DFT results

## B3N2P in I-4m2
LDA results
calculated VBM–CBM gap: 1.3 eV

## trigonal SrPb2Te3 in P-3m1
HSE06 results
calculated lowest direct bandgap: 1.714 eV
directionally averaged hole effective mass (harmonic mean): 0.262 m_e
Voigt–Reuss–Hill shear modulus: 23.49 GPa
E_VRH: 58.74 GPa
stiffness matrix element C11: 68.39 GPa
stiffness matrix element C12: 18.65 GPa

## tetragonal MoAgGa2 in P4/mmm
HSE06 results
volume: 15 Å3/atom

## Y2CN2O2 in P63/mmc
PBEsol results
wavenumber of the lowest-lying optical phonon at the Brillouin zone centre (negative if imaginary): 21.52 cm-1
ε_∞ (isotropic average): 4.120
direction-averaged n(0): 2.030
signed birefringence (n_ε − n_ω): 0.319